Simulation summary

With rev-vdW-DF2, we obtain for CF₂ on the (0001) surface of ruthenium a shortest C–Ru bond length between adsorbate and surface of 2.07 angstrom and a maximum F-C bond length within the adsorbate of 1.44 angstrom.